Computed values

At the r2SCAN level, Mg at the Σ13 (31-40)[0001] symmetric tilt grain boundary in hcp Ru (substituting for Ru 2.2 Å from the boundary plane, one solute atom per 0.83 nm²) (remark: this method missed its lab check) shows an E_seg relative to a substitutional site in bulk Ru (negative if bound) of -0.60 eV.